Relaxed structures from a DFT study of C on Ga's site at the Ga core of the Frank partial of vacancy type in GaAs (F-43m)

They can include metastable forms and reference structures, such as a clean host or a free molecule. Learned potentials proposed many of the starting structures, and made any amorphous part.

The defect in the dipole's cell (As308CGa307, net moment 1 μB), relaxed in r2SCAN:
616
Lattice="21.3215 -21.2769 -1.8854 20.0624 21.2769 1.9412 0 0 16.0337" pbc="T T T"
As 23.989 -11.851 0.046
Ga 26.31 -10.987 0.025
As 26.333 -8.512 0.028
Ga 28.576 -7.447 0.008
As 33.075 -7.427 0.047
Ga 7.866 -6.658 0.042
Ga 35.286 -6.246 0.048
As 28.568 -4.987 0.012
As 7.914 -4.185 0.03
Ga 10.275 -3.629 -0.034
Ga 30.572 -3.456 0.003
Ga 3.361 -2.965 0.029
As 24.144 -2.102 0.046
As 3.506 -0.477 0.041
As 37.737 -0.36 0.049
As 19.12 -18.344 0.093
Ga 21.506 -17.576 0.093
As 21.596 -15.111 0.071
Ga 23.954 -14.32 0.057
Ga 16.94 -14.122 0.076
As 16.996 -11.654 0.068
Ga 19.342 -10.957 0.062
Ga 12.427 -10.422 0.077
As 19.374 -8.506 0.059
As 12.442 -7.966 0.087
Ga 21.697 -7.756 0.051
Ga 14.808 -7.4 0.056
As 21.701 -5.311 0.051
As 14.839 -4.967 0.057
Ga 23.999 -4.529 0.05
Ga 17.183 -4.332 0.061
As 35.294 -3.725 0.053
Ga 37.653 -2.855 0.057
As 17.235 -1.912 0.081
Ga 26.46 -1.27 0.07
Ga 19.553 -1.181 0.056
Ga 12.693 -0.597 0.09
Ga 14.945 2.122 0.21
As 12.591 1.737 0.864
Ga 9.47 7.59 1.781
As 7.363 6.194 1.935
As 14.089 7.671 1.92
As 9.531 10.053 1.869
As 16.311 11.029 1.947
Ga 11.683 11.355 1.918
Ga 27.464 -14.273 2.029
As 27.479 -11.765 2.034
Ga 29.684 -10.578 2
As 22.84 -8.588 2.05
As 29.761 -8.104 2.018
Ga 25.148 -7.759 2.035
Ga 31.862 -6.677 2.013
As 25.144 -5.316 2.044
As 31.838 -4.138 2.008
As 4.51 -3.848 2.031
Ga 6.897 -3.176 2.032
Ga 22.982 -1.266 2.034
As 7.177 -0.659 2.021
As 34.118 -0.329 2.043
Ga 4.82 0.314 2.019
Ga 31.882 0.848 2.043
As 22.989 1.164 2.038
Ga 25.306 1.927 2.046
As 4.974 2.818 2.008
As 32.144 3.373 2.003
Ga 7.378 3.611 2.014
Ga 34.526 3.988 2.022
As 25.304 4.334 2.02
As 18.533 4.52 2.038
Ga 27.658 4.864 2.011
Ga 20.824 5.294 2.02
As 34.644 6.482 2.014
As 27.733 7.307 1.997
As 20.846 7.733 1.989
Ga 30.103 7.839 2.016
Ga 23.162 8.463 1.992
Ga 16.34 8.587 1.96
As 30.123 10.297 2.001
As 23.19 10.908 1.979
Ga 25.533 11.578 1.986
Ga 18.618 11.862 1.962
As 25.566 14.029 1.976
As 18.643 14.318 1.954
Ga 20.984 15.096 1.965
As 21.053 17.557 1.958
As 22.689 -18.409 2.101
Ga 17.943 -17.498 2.093
As 25.125 -15.141 2.064
As 18.065 -15.021 2.079
Ga 20.427 -14.281 2.074
As 20.48 -11.818 2.064
As 13.542 -11.361 2.069
Ga 22.816 -11.043 2.051
Ga 15.893 -10.733 2.071
As 15.914 -8.281 2.071
As 8.957 -7.587 2.054
Ga 18.26 -7.631 2.064
Ga 11.305 -6.98 2.062
As 18.281 -5.194 2.066
As 11.319 -4.494 2.066
Ga 20.594 -4.46 2.056
Ga 27.389 -4.353 2.058
Ga 13.725 -4.121 2.062
Ga 34.063 -2.931 2.054
As 20.671 -2.024 2.051
As 27.642 -1.949 2.141
As 13.691 -1.724 2.068
Ga 16.066 -1.076 2.069
Ga 38.969 0.452 2.052
As 16.247 1.317 2.085
Ga 18.518 2.089 2.052
Ga 13.988 5.275 2.121
As 11.564 4.758 2.534
As 12.738 1.5 3.381
As 10.847 6.901 3.657
Ga 12.895 8.294 3.904
As 12.894 10.73 3.925
Ga 15.138 11.78 3.95
As 15.154 14.256 3.943
As 17.515 17.594 3.949
As 19.984 20.872 3.948
Ga 26.277 -11.031 4.042
As 26.283 -8.574 4.041
As 12.442 -7.957 4.042
Ga 28.513 -7.568 4.027
As 33.055 -7.406 4.013
As 28.515 -5.18 4.037
Ga 23.992 -4.547 4.049
Ga 3.361 -2.97 4.028
Ga 29.464 -1.702 3.953
Ga 26.283 -1.289 4.05
Ga 19.528 -1.171 4.037
As 3.511 -0.483 3.998
Ga 1.175 0.393 3.994
Ga 35.381 0.506 4.048
Ga 21.853 2.009 4.039
Ga 15.034 2.118 4.021
As 8.554 2.613 4.042
As 35.623 3.033 4.033
Ga 3.756 3.656 3.993
As 28.729 4.075 4.05
As 21.911 4.443 4.03
Ga 31.121 4.414 4.025
Ga 24.221 5.176 4.037
Ga 17.429 5.346 4.041
As 31.211 6.884 4.012
Ga 33.569 7.454 4.018
As 24.272 7.605 3.997
As 17.438 7.779 3.984
Ga 26.617 8.237 3.981
Ga 19.737 8.579 3.995
As 26.646 10.677 3.983
As 19.751 11.028 3.974
Ga 29.017 11.227 4.002
Ga 22.079 11.785 3.981
As 22.124 14.242 3.972
Ga 24.479 14.952 3.982
Ga 17.475 15.126 3.956
Ga 19.883 18.394 3.958
As 19.114 -18.35 4.101
Ga 21.5 -17.586 4.105
As 21.585 -15.123 4.082
Ga 23.94 -14.34 4.072
Ga 16.942 -14.12 4.08
As 23.964 -11.876 4.059
As 16.997 -11.655 4.072
Ga 19.343 -10.96 4.069
Ga 12.432 -10.414 4.058
As 19.371 -8.511 4.065
Ga 21.694 -7.763 4.055
Ga 14.804 -7.384 4.08
Ga 7.859 -6.652 4.057
Ga 35.278 -6.253 4.055
As 21.694 -5.322 4.057
As 14.825 -4.945 4.089
Ga 17.173 -4.332 4.07
As 7.899 -4.177 4.061
Ga 30.552 -3.826 4.069
As 35.292 -3.735 4.051
Ga 37.65 -2.855 4.063
As 24.018 -2.119 4.074
As 17.218 -1.911 4.054
Ga 12.699 -0.788 4.128
As 37.729 -0.36 4.055
Ga 8.249 0.108 4.145
As 30.527 0.46 4.052
As 26.371 1.104 4.063
As 19.55 1.259 4.082
As 15.163 4.514 4.083
Ga 10.266 -3.653 4.173
Ga 11.026 3.098 4.247
As 10.348 -1.232 4.812
Ga 28.592 1.781 4.8
Ga 9.555 7.352 5.779
As 9.596 9.909 5.817
As 7.351 6.157 5.895
As 13.99 7.543 5.941
Ga 11.674 11.362 5.909
Ga 27.497 -14.306 6.043
As 27.492 -11.8 6.031
Ga 29.718 -10.658 5.952
As 29.78 -8.185 5.995
Ga 25.143 -7.758 6.045
Ga 31.89 -6.76 6.036
As 25.145 -5.311 6.046
Ga 27.405 -4.367 6.034
As 4.475 -3.865 6.041
As 27.711 -1.943 6.044
Ga 22.879 -1.263 6.044
Ga 4.672 0.335 6.027
Ga 31.93 0.834 6.05
As 22.921 1.163 6.046
Ga 25.206 1.901 6.038
As 4.957 2.82 5.996
As 32.154 3.374 6.032
Ga 7.379 3.604 6.014
Ga 34.523 4.001 6.035
As 25.331 4.327 6.027
Ga 27.664 5.028 6.028
Ga 20.808 5.284 6.037
As 34.648 6.489 6.025
As 27.712 7.426 6.013
As 20.858 7.726 5.996
Ga 30.11 7.841 6.013
Ga 16.252 8.52 5.979
Ga 23.171 8.468 6
As 30.132 10.301 6.005
As 23.191 10.909 5.988
As 16.283 10.983 5.962
Ga 25.538 11.559 5.995
Ga 18.596 11.838 5.975
As 25.566 14.016 5.989
As 18.632 14.301 5.965
Ga 20.975 15.087 5.972
As 21.05 17.55 5.963
As 22.699 -18.41 6.111
Ga 17.94 -17.497 6.1
As 25.141 -15.148 6.072
As 18.061 -15.019 6.088
Ga 20.421 -14.282 6.083
As 20.475 -11.82 6.074
As 13.531 -11.34 6.076
Ga 22.81 -11.045 6.063
Ga 15.89 -10.747 6.076
As 22.835 -8.589 6.059
As 15.913 -8.301 6.073
As 8.972 -7.594 6.058
Ga 18.255 -7.64 6.07
Ga 11.355 -7.107 6.074
As 18.269 -5.205 6.071
As 11.404 -4.677 6.08
Ga 20.58 -4.47 6.057
As 31.896 -4.251 6.056
Ga 13.737 -4.019 6.096
Ga 6.839 -3.177 6.062
Ga 34.083 -2.951 6.057
As 20.587 -2.035 6.06
As 13.842 -1.572 6.136
Ga 16.188 -1.033 6.079
As 6.927 -0.643 6.081
As 34.138 -0.349 6.05
Ga 38.976 0.446 6.059
As 16.046 1.371 6.129
Ga 18.381 2.106 6.074
As 18.504 4.532 6.066
Ga 13.895 5.091 6.072
As 12.104 3.45 6.382
As 10.378 -1.197 7.34
Ga 28.596 1.776 7.279
As 10.7 6.889 7.838
Ga 12.819 8.238 7.931
As 12.856 10.708 7.929
Ga 26.288 -11.038 8.038
As 26.289 -8.583 8.041
Ga 28.536 -7.614 8.007
As 28.519 -5.214 8.017
Ga 23.979 -4.548 8.039
As 7.915 -4.186 8.046
Ga 30.542 -3.848 8.038
Ga 10.276 -3.629 7.983
Ga 3.361 -2.966 8.045
As 24.008 -2.119 8.017
Ga 26.275 -1.291 8.008
Ga 8.335 0.204 7.96
Ga 1.175 0.393 8.032
As 26.371 1.103 8.014
As 8.587 2.825 8.042
As 35.623 3.032 8.038
Ga 3.775 3.652 8.002
As 28.729 4.077 8.012
As 21.917 4.444 8.039
Ga 31.119 4.429 8.025
Ga 24.223 5.181 8.013
As 31.21 6.896 8.021
Ga 33.566 7.469 8.022
As 24.27 7.609 8.013
As 17.447 7.778 7.98
Ga 26.614 8.242 8.037
Ga 19.745 8.575 7.991
As 26.643 10.678 8.014
As 19.753 11.023 7.98
Ga 29.013 11.224 8.006
Ga 15.108 11.767 7.956
Ga 22.079 11.779 7.99
As 15.139 14.249 7.952
As 22.116 14.234 7.98
Ga 24.466 14.939 7.987
Ga 17.465 15.124 7.963
As 17.511 17.595 7.957
Ga 19.886 18.396 7.965
As 20.009 20.874 7.955
As 19.117 -18.347 8.104
Ga 21.502 -17.582 8.107
As 21.588 -15.12 8.086
Ga 23.944 -14.338 8.073
Ga 16.942 -14.119 8.092
As 23.97 -11.876 8.062
As 16.994 -11.653 8.084
Ga 19.34 -10.961 8.078
Ga 12.428 -10.422 8.091
As 19.367 -8.512 8.074
As 12.44 -7.966 8.104
Ga 21.688 -7.765 8.062
Ga 14.807 -7.402 8.073
As 33.053 -7.408 8.067
Ga 7.867 -6.659 8.059
Ga 35.275 -6.252 8.072
As 21.684 -5.324 8.059
As 14.834 -4.969 8.074
Ga 17.177 -4.334 8.079
As 35.284 -3.732 8.075
Ga 37.646 -2.856 8.075
As 17.211 -1.914 8.104
Ga 29.459 -1.7 8.134
Ga 19.518 -1.175 8.082
Ga 12.696 -0.598 8.108
As 3.508 -0.478 8.056
As 37.727 -0.361 8.064
As 30.533 0.461 8.053
Ga 35.378 0.505 8.053
As 19.554 1.255 8.051
Ga 21.853 2.01 8.052
As 15.107 4.527 8.115
Ga 17.387 5.347 8.077
Ga 14.948 2.121 8.23
Ga 10.725 4.375 8.157
As 12.593 1.737 8.882
Ga 9.47 7.585 9.803
As 27.623 -1.978 9.922
As 14.085 7.676 9.933
As 9.531 10.048 9.894
Ga 11.675 11.37 9.938
Ga 27.462 -14.282 10.049
Ga 29.682 -10.605 10.033
As 29.751 -8.136 10.044
Ga 25.141 -7.773 10.047
As 25.124 -5.329 10.039
Ga 27.369 -4.384 9.982
As 4.51 -3.847 10.048
Ga 6.898 -3.177 10.049
Ga 22.95 -1.259 10.04
As 7.178 -0.659 10.037
Ga 4.821 0.313 10.035
Ga 25.298 1.938 10.021
As 4.973 2.817 10.024
Ga 7.377 3.61 10.031
Ga 34.534 4.001 10.042
As 25.302 4.343 10.033
Ga 27.654 4.88 10.042
Ga 20.826 5.293 10.044
As 7.362 6.19 9.953
As 34.647 6.49 10.027
As 27.732 7.32 10.028
As 20.847 7.733 10.011
Ga 30.104 7.841 10.018
Ga 23.164 8.464 10.016
Ga 16.337 8.588 9.976
As 30.123 10.299 10.013
As 23.191 10.908 10.001
As 16.307 11.029 9.963
Ga 25.534 11.576 10.01
Ga 18.616 11.861 9.979
As 25.567 14.028 9.996
As 18.642 14.316 9.97
Ga 20.983 15.095 9.981
As 21.054 17.556 9.973
As 22.688 -18.41 10.117
Ga 17.952 -17.495 10.108
As 25.123 -15.146 10.081
As 18.069 -15.018 10.095
Ga 20.429 -14.281 10.092
As 20.478 -11.82 10.081
As 27.474 -11.778 10.053
As 13.544 -11.354 10.085
Ga 22.814 -11.049 10.069
Ga 15.896 -10.729 10.088
As 22.833 -8.595 10.064
As 15.915 -8.278 10.088
As 8.957 -7.589 10.071
Ga 18.261 -7.631 10.08
Ga 11.306 -6.981 10.079
Ga 31.854 -6.725 10.073
As 18.279 -5.194 10.083
As 11.319 -4.495 10.084
Ga 20.592 -4.462 10.068
As 31.836 -4.168 10.099
Ga 13.725 -4.122 10.081
Ga 34.062 -2.921 10.072
As 20.649 -2.025 10.07
As 13.692 -1.724 10.092
Ga 16.067 -1.077 10.101
As 34.108 -0.318 10.061
Ga 38.972 0.451 10.062
Ga 31.889 0.901 10.065
As 22.983 1.168 10.053
As 16.248 1.317 10.108
Ga 18.518 2.089 10.08
As 32.151 3.409 10.051
As 18.535 4.52 10.06
Ga 13.987 5.279 10.137
As 11.564 4.759 10.551
As 12.737 1.5 11.399
As 10.846 6.9 11.679
Ga 26.379 -1.26 11.936
Ga 12.893 8.296 11.92
As 12.889 10.733 11.939
Ga 28.517 -7.52 12.033
As 28.479 -5.108 12.023
Ga 24 -4.533 12.043
Ga 3.361 -2.968 12.044
As 24.09 -2.104 12.026
As 3.512 -0.482 12.015
Ga 1.176 0.393 12.01
As 26.399 1.121 12.032
Ga 15.032 2.119 12.041
As 35.636 3.04 12.046
Ga 3.755 3.652 12.01
Ga 31.138 4.463 12.045
As 31.211 6.919 12.029
Ga 33.578 7.462 12.033
As 24.276 7.597 12.021
As 17.437 7.78 12.001
Ga 26.622 8.227 12.017
Ga 19.736 8.58 12.013
As 26.648 10.669 12.01
As 19.751 11.028 11.991
Ga 29.017 11.225 12.017
Ga 15.136 11.779 11.968
Ga 22.079 11.785 12
As 22.125 14.242 11.989
As 15.153 14.254 11.96
Ga 24.479 14.953 11.999
Ga 17.474 15.125 11.972
As 17.517 17.593 11.963
Ga 19.884 18.393 11.972
As 19.986 20.871 11.962
As 19.12 -18.347 12.118
Ga 21.505 -17.584 12.122
As 21.588 -15.12 12.1
Ga 23.944 -14.336 12.088
Ga 16.957 -14.106 12.098
As 23.967 -11.87 12.077
As 17.005 -11.644 12.09
Ga 19.35 -10.952 12.086
Ga 26.28 -11.019 12.057
Ga 12.433 -10.414 12.077
As 26.29 -8.556 12.058
As 19.378 -8.503 12.083
As 12.443 -7.957 12.061
Ga 21.701 -7.757 12.07
Ga 14.806 -7.383 12.099
As 33.071 -7.429 12.057
Ga 7.859 -6.653 12.075
Ga 35.285 -6.251 12.074
As 21.701 -5.312 12.069
As 14.829 -4.944 12.108
Ga 17.179 -4.33 12.091
As 7.899 -4.178 12.078
Ga 30.531 -3.783 12.116
As 35.301 -3.729 12.062
Ga 37.658 -2.854 12.076
As 17.235 -1.91 12.084
Ga 19.551 -1.175 12.076
Ga 12.698 -0.787 12.149
As 37.744 -0.359 12.066
As 30.588 0.334 12.107
Ga 35.404 0.51 12.055
As 19.561 1.257 12.108
Ga 21.867 2.002 12.065
As 8.552 2.613 12.06
As 28.762 4.04 12.063
As 21.917 4.437 12.055
As 15.162 4.515 12.098
Ga 24.228 5.165 12.06
Ga 17.428 5.346 12.06
Ga 10.266 -3.654 12.19
Ga 8.248 0.108 12.163
Ga 11.023 3.098 12.262
Ga 28.661 1.703 12.715
As 10.346 -1.232 12.829
Ga 29.915 -1.689 13.394
Ga 9.555 7.348 13.805
As 7.35 6.157 13.917
As 9.593 9.907 13.855
Ga 11.68 11.339 13.938
Ga 29.705 -10.626 13.977
As 29.757 -8.138 14.022
Ga 27.341 -4.405 14.039
As 27.497 -1.995 13.978
Ga 4.671 0.336 14.046
Ga 32.025 0.992 13.978
Ga 25.247 1.87 14.049
As 4.956 2.821 14.015
Ga 7.378 3.604 14.033
As 25.348 4.302 14.048
As 34.664 6.511 14.042
As 27.724 7.377 14.039
As 13.99 7.541 13.954
As 20.858 7.724 14.013
Ga 30.108 7.851 14.035
Ga 16.251 8.52 13.995
Ga 23.172 8.463 14.02
As 30.13 10.307 14.025
As 23.192 10.906 14.006
As 16.285 10.983 13.978
Ga 25.537 11.56 14.014
Ga 18.596 11.84 13.991
As 25.565 14.017 14.006
As 18.634 14.302 13.979
Ga 20.976 15.089 13.988
As 21.051 17.552 13.978
As 22.701 -18.407 14.13
Ga 17.951 -17.494 14.12
As 25.143 -15.142 14.09
As 18.066 -15.016 14.106
Ga 20.425 -14.279 14.102
Ga 27.497 -14.296 14.063
As 20.477 -11.818 14.092
As 27.491 -11.783 14.051
As 13.535 -11.336 14.095
Ga 22.811 -11.045 14.082
Ga 15.895 -10.741 14.095
As 22.831 -8.591 14.078
As 15.919 -8.296 14.091
Ga 25.136 -7.769 14.066
As 8.971 -7.595 14.077
Ga 18.263 -7.633 14.089
Ga 11.355 -7.107 14.092
Ga 31.887 -6.79 14.067
As 25.1 -5.329 14.065
As 18.284 -5.198 14.09
As 11.405 -4.677 14.098
Ga 20.598 -4.464 14.078
As 31.919 -4.271 14.107
Ga 13.738 -4.018 14.114
As 4.473 -3.862 14.057
Ga 6.838 -3.177 14.079
Ga 34.094 -2.943 14.064
As 20.672 -2.032 14.08
Ga 22.999 -1.283 14.068
Ga 16.192 -1.033 14.1
As 6.925 -0.643 14.098
As 34.167 -0.32 14.055
Ga 38.982 0.449 14.076
As 22.957 1.146 14.065
As 16.049 1.372 14.146
Ga 18.385 2.104 14.093
As 32.19 3.473 14.057
Ga 34.572 4.029 14.053
As 18.504 4.531 14.083
Ga 27.693 4.963 14.06
Ga 13.892 5.09 14.086
Ga 20.808 5.281 14.056
As 13.845 -1.571 14.155
As 12.103 3.447 14.395
Ga 28.617 1.686 15.212
C 30.386 -1.576 15.332
As 10.376 -1.197 15.356
As 30.686 0.166 15.948
As 10.705 6.879 15.858
Ga 12.826 8.224 15.95
Ga 8.334 0.203 15.978
Ga 3.776 3.656 16.021
As 28.772 3.979 16.044
Ga 24.229 5.164 16.031
As 31.21 6.917 16.045
Ga 33.573 7.473 16.045
As 24.273 7.596 16.027
As 17.446 7.779 15.995
Ga 26.618 8.231 16.047
Ga 19.743 8.577 16.006
As 12.869 10.692 15.951
As 26.643 10.67 16.026
As 19.752 11.024 15.996
Ga 29.011 11.224 16.027
Ga 15.115 11.765 15.972
Ga 22.078 11.78 16.005
As 15.148 14.249 15.967
As 22.116 14.236 15.996
Ga 24.465 14.942 16.003
Ga 17.472 15.126 15.979
As 17.517 17.597 15.973
Ga 19.889 18.397 15.981
As 20.012 20.875 15.972
Ga 1.174 0.396 16.052
Ga 35.393 0.509 16.068
As 26.412 1.112 16.063
As 19.568 1.251 16.062
Ga 21.871 2 16.067
As 8.587 2.823 16.06
As 35.637 3.035 16.058
As 21.922 4.435 16.052
As 15.104 4.528 16.129
Ga 31.135 4.464 16.057
Ga 17.384 5.348 16.092
Ga 10.727 4.366 16.175
